Computed values

the reaction Rh(acac)3(g) + 7/2 CH3CH(CH3)OH(g) → Rh(s) + Hacac(g) + 7/2 CH3C(CH3)O(g) + 4 CH3CHO(g) + C2H4(g) (Hacac: acetylacetone (enol), acac: acetylacetonate) was studied in rev-vdW-DF2 (remark: this method missed its lab check, putting depositions too far uphill), where its ΔEel for the reaction equals 3.70 eV, its Gibbs free energy of reaction at 200 °C and 1 bar partial pressure of each gas equals -1.49 eV, its Gibbs free energy of reaction at 300 °C and 1 bar partial pressure of each gas equals -2.43 eV and its Gibbs free energy of reaction at 400 °C and 1 bar partial pressure of each gas equals -3.37 eV.